Formula & Space group & Case & Method & Calculated minimum direct band gap [eV] \\
\hline
(1 1 0) GeSi$_{2}$ surface & #141 & H-passivated thin film, t = 12.4 Å & HSE06 & 1.677 \\